Calculated properties

Compound, Case, Functional, Remark, Result
a 4-atom Ti cluster on bare GaN(10-10), "lowest form found, unreacted with the surface", rev-vdW-DF2, the same calculation in r2SCAN+rVV10 missed its lab check; rests on an intact structure that is metastable against reacting with the surface; the flat form isn't level, energy per atom relative to the bulk metal 0.53 eV; binding energy per atom against free atoms (positive if bound) 4.86 eV
amorphous In-Ga-O with In:Ga = 1:5, "O atom (bonded to 1 In and 2 Ga; 2.67 Å from the defect) at an O vacancy holding one H (charge +1; as H on metal; the missing O was bonded to 3 Ga; nearest metals Ga at 1.8 Å, Ga at 1.9 Å, Ga at 2.2 Å, Ga at 3.6 Å and Ga at 3.8 Å)", LAK on r²SCAN geometries, such values missed their lab check; a learned potential made the glass, quadrupole coupling C_Q of ¹⁷O -5.40 MHz
gaseous Ta(NtBu)F2, name: (tert-butylimido)difluorotantalum, G0W0@ωB97X-D3(BJ)//ωB97X-D3(BJ), not checked against measurements, "binding energy of occupied level 1 (counted from the highest, with levels of like energy grouped) 8.4 eV; binding energy of occupied level 2 (counted from the highest, with levels of like energy grouped) 9.5 eV; binding energy of occupied level 3 (counted from the highest, with levels of like energy grouped) 9.9 eV; binding energy of occupied level 4 (counted from the highest, with levels of like energy grouped) 12.3 eV; binding energy of occupied level 5 (counted from the highest, with levels of like energy grouped) 12.6 eV; binding energy of occupied level 6 (counted from the highest, with levels of like energy grouped) 13.2 eV"
Ga vacancy near the GaN(0001)/Al2SiO5 interface, "3.5 Å into the GaN from interface 1, the Ga face, (0001), of GaN against Al2SiO5, at a site bonded to 4 N, Fermi level at the VBM of GaN, against α-Ga", HISS, one site in one model; the defect moves or rebonds away from this site; includes a wider rearrangement of the stack; not converged with the cell's size; an unsure charge correction; a hybrid's energy for a metal is a doubtful reference; not checked against measurements, formation energy (charge +4) 0.07 eV